1. CsAgCaTe2 [#119]: r2SCAN formation energy -1.20 eV/atom
2. HfSiC2 [Pmc21]: HSE06 (remark: doubtful: it includes the strain energy of another functional's geometry) formation energy -0.22 eV/atom